r2SCAN+rVV10 predicts that the (0001) surface of TiS2 (titanium disulfide) (P63/mmc, No. 194) (outermost layer S, subsurface Ti) has an outward relaxation of surface S atoms relative to the slab center of 0.01 Å.

r2SCAN meta-GGA gives a (011)-oriented H2 O8 Se2 Zn1 surface (P21/c, No. 14) (outermost layer O (out of H2O), subsurface O, Se, 2 H (out of H2O) and 2 O) an outward relaxation of surface O atoms relative to the slab center of -0.51 Å.

r2SCAN meta-GGA gives a (100)-oriented Al4 Sc1 Y1 surface (F-43m, No. 216) (outermost layer a half layer of Y, subsurface 2 Al) an outward relaxation of surface Y atoms relative to the slab center of -0.02 Å.

r2SCAN meta-GGA gives a (20-1)-oriented B2 Ba2 Mg1 S6 surface (C2/m, No. 12) (outermost layer S, subsurface B) an outward relaxation of surface S atoms relative to the slab center of -0.06 Å.

r2SCAN meta-GGA predicts that the (01-1) surface of LuMoO4Br (P-1) (ending in O over Br and Lu) has an outward relaxation of surface O atoms relative to the slab center of -0.04 Å.

r2SCAN+rVV10 predicts that a (10-1)-oriented C2H10F10N2Np2 surface (C2/c, No. 15) (outermost layer F (out of H2F), subsurface F, 2 H (out of H2F) and F) has an outward relaxation of surface F atoms relative to the slab center of -0.40 Å.

r2SCAN meta-GGA gives a (100)-oriented orthorhombic calcium metatantalate surface (outermost layer 2 O, subsurface Ca) an outward relaxation of surface O atoms relative to the slab center of 0.04 Å.

r2SCAN meta-GGA predicts that a (0001)-oriented Ba2 F1 La3 O12 Si3 surface (P63/m, No. 176) (outermost layer a half layer of Ba, subsurface 3 O, La3Si3O6F, 3 O, 2 Ba and 3 O) has an outward relaxation of surface Ba atoms relative to the slab center of -0.10 Å.

r2SCAN meta-GGA predicts that the (001) surface of wollastonite (calcium metasilicate) (P-1, No. 2) (outermost layer O, subsurface Ca and SiO) has an outward relaxation of surface O atoms relative to the slab center of -0.15 Å.

r2SCAN meta-GGA gives the (110) surface of Ag2PdSnF8 (P-1) (ending in F over F and F) an outward relaxation of surface F atoms relative to the slab center of -0.05 Å.

r2SCAN+U predicts that a (11-20)-oriented Mn1 O6 Se1 Sr1 surface (P312, No. 149) (outermost layer O, subsurface O and O) has an outward relaxation of surface O atoms relative to the slab center of -0.14 Å.

r2SCAN meta-GGA predicts that a (110)-oriented L12 MnZn3 surface (Pm-3m, No. 221) (outermost layer a half layer of MnZn, subsurface 2 Zn) has an outward relaxation of surface Mn atoms relative to the slab center of 0.00 Å and an outward relaxation of surface Zn atoms relative to the slab center of -0.06 Å.